- amorphous In-Ga oxide (In:Ga = 2:1), In atom (bonded to 5 O; 3.51 Å from the defect) at two interstitial H from a split H2 (charge 0; as one H on metal and a hydroxyl; the metals nearest to either H are In at 1.8 Å, Ga at 2.6 Å, In at 2.7 Å, In at 2.7 Å and In at 2.8 Å): HSE06 on r2SCAN geometries (remark: such values missed their lab check, which had only other elements; a learned potential made the glass) C_Q (e²qQ/h) of ¹¹⁵In 211 MHz
- In-Ga-O in the amorphous phase (In:Ga at. ratio 1:1), In atom (bonded to 7 O; to 6 O without the defect; 3.84 Å from the defect) at an O vacancy (charge +2; the missing O was bonded to 3 In and 1 Ga; nearest metals In at 2.0 Å, In at 2.1 Å, Ga at 2.3 Å, In at 2.5 Å and Ga at 3.3 Å): DFT (r2SCAN) (remark: such values missed their lab check, which had only other elements; a learned potential made the glass) C_Q (e²qQ/h) of ¹¹⁵In -190 MHz, EFG asymmetry parameter η 0.29
- amorphous InGaZnO4 generated with a cooling rate of 3 K/ps, In atom (bonded to 5 O; 2.63 Å from the defect) at interstitial H (charge -1; as a hydroxyl; nearest metals Ga at 2.3 Å, Zn at 2.4 Å, Zn at 2.5 Å, Zn at 2.6 Å and In at 2.6 Å): LAK on r2SCAN geometries (remark: such values missed their lab check, which had only other elements; a learned potential made the glass; it may ionize in a larger cell; metals trap two of the electrons, and in HSE06 such forms are almost never as stable as charge +1) C_Q (e²qQ/h) of ¹¹⁵In -215 MHz
- In-Zn-O in the amorphous phase (In:Zn at. ratio 1:3), In atom (bonded to 5 O; 2.98 Å from the defect) at interstitial H (charge -1; as H on metal; nearest metals Zn at 1.6 Å, Zn at 1.7 Å, In at 3.0 Å, Zn at 3.0 Å and In at 3.1 Å): HSE06 on r2SCAN geometries (remark: such values missed their lab check, which had only other elements; a learned potential made the glass; the structure isn't a minimum in HSE06; usually not the lowest form at this charge) C_Q (e²qQ/h) of ¹¹⁵In 229 MHz